Calculated properties

Formula  Symmetry  System  Functional  Bader charge of Ag in the lowest-energy configuration [e]  Magnetic moment of Ag in the lowest-energy state [Bohr magnetons]  Ground-state relaxation volume [Å3]  Minimum Ag-Si distance in the ground state [Å]  Minimum Ag-Ti distance in the ground state [Å]
TiSi (titanium monosilicide)  Pnma  interstitial Ag diffusion, b < c < a  r2SCAN  -1.10  0  24.8  2.30  2.66